DFT results

Formula  Symmetry  Theory  Atomic volume [Å³/atom]
Cs3AuI2  Immm  r2SCAN+rVV10  52.9
Ba2MgIn3Sn4  P-4m2  DFT (r2SCAN)  31.2